DFT-LDA predicts that ordered Nb0.5Ta0.5O2 (Cm, monoclinic) has an electronic density of states near the Fermi level (within about 0.2 eV) of 0.557 states/eV per atom.
DFT (PBEsol) predicts that the (110) surface of LaTaN2O (Fmmm) (5.6 Å film) has an electron affinity (EA) of 2.1 eV.
PBE+D3(BJ) predicts that ordered BiI0.75Br0.25 (Cm, monoclinic) has a heat of formation of -0.5 eV atom⁻¹.
DFT (PBEsol) predicts that a substitutional silicon atom (Si_C) in a sheet of C (biaxially strained in plane by +3.2%, doped at 1 in 32) has an electron affinity (EA) of 4.3 eV.
PW91 predicts that Si7C (Amm2, orthorhombic) has an electronic density of states near the Fermi level (within about 0.4 eV) of 0.103 states/eV per atom.
DFT (PBEsol) predicts that the rocksalt ThN (001) surface (10.2 Å thick film) has an E_surf of 1.3 J m-2.
r2SCAN meta-GGA predicts that C substituting for N in rock-salt ZrN (Fm-3m) (1 in 16) has an electronic density of states near the Fermi level (within about 0.4 eV) of 0.310 states/eV per atom.
LAK gives a neutral antimony-on-tellurium antisite (Sb_Te) (site 1 of 4) in a sheet of BiSb3Se2Te4 (cell size N_atoms = 20) (remark: doubtful) an E_vac − EF of 5.1 eV.
DFT (PBEsol) gives the ordered In0.2Ga0.8P (11-20) surface (R3m, rhombohedral) (7.8 Å thick film) an ionization energy of 5.3 eV.
DFT (PBEsol) gives a neutral Ga-on-Al antisite in GaAlP2 (I-42d) (32-atom cell) a mean radial displacement of the defect's first coordination shell (positive outward) of -0.004 Å and a largest host-atom relaxation distance of 0.005 Å.
DFT (PBE) gives a neutral nitrogen vacancy (V_N) (site 7 of 8) in ScB7N8 (Cm, monoclinic) (cell size N_atoms = 48) (remark: doubtful) a M_tot per cell of 1 μ_B.
RPBE predicts that GeCSi10 (Cm, monoclinic) has an electronic density of states near the Fermi level (within about 0.4 eV) of 0.061 states/eV per atom.
DFT (PBE) predicts that the Hf2N2S (11-20) surface (P63/mmc, hexagonal) (3.6 Å thick film) has an E_surf of 1.3 J m-2.
DFT (PBE) gives the (100) surface of RhGe (Pnma) (5.7 Å film) (remark: doubtful) an electronic density of states near the Fermi level (within about 0.2 eV) of 0.658 states/eV per atom.
DFT (PBEsol) gives the ordered In0.5Ga0.5As0.5Sb0.5 (11-20) surface (P3m1, trigonal) (8.6 Å thick film) an ionization energy of 4.9 eV.
DFT (PBE) predicts that RuPdGe2 (P21, monoclinic) has a shortest interatomic distance d_min of 2.471 Å.